Computed values

| Compound | Method | Remark | Result |
|---|---|---|---|
| non-crystalline 58.4HfO2·33.5SiO2·8.1Ta2O5 | r2SCAN with HSE06's shift | a learned potential made the glass | theoretical optical band gap (Tauc) 5.16 eV; refractive index at 633 nm 1.884 |
| non-crystalline 54.6SiO2·36.1CaO·9.3P2O5 | r2SCAN with HSE06's shift | a learned potential made the glass | theoretical optical band gap (Tauc) 7.00 eV; refractive index at 633 nm 1.577 |
| non-crystalline 51Al2O3·49Sc2O3 | r2SCAN with HSE06's shift | a learned potential made the glass | theoretical optical band gap (Tauc) 5.65 eV; refractive index at 633 nm 1.904 |
| non-crystalline 64SiO2·36BaO | r2SCAN with HSE06's shift | a learned potential made the glass | theoretical optical band gap (Tauc) 6.12 eV; refractive index at 633 nm 1.623 |
| non-crystalline Ge13Te53Se34 | r2SCAN with HSE06's shift | a learned potential made the glass; this method failed a lab check: Tauc gap, between like materials | theoretical optical band gap (Tauc) 0.816 eV |
| non-crystalline Si0.7B0.3O1.233N0.411 | r2SCAN with HSE06's shift | a learned potential made the glass | theoretical optical band gap (Tauc) 5.64 eV; refractive index at 633 nm 1.589 |
| non-crystalline 69.3HfO2·30.7Lu2O3 | r2SCAN with HSE06's shift | a learned potential made the glass | theoretical optical band gap (Tauc) 5.48 eV; refractive index at 633 nm 2.039 |
| non-crystalline Ge42Sb23Te28Se7 | r2SCAN with HSE06's shift | a learned potential made the glass; this method failed a lab check: Tauc gap, between like materials | theoretical optical band gap (Tauc) 0.433 eV |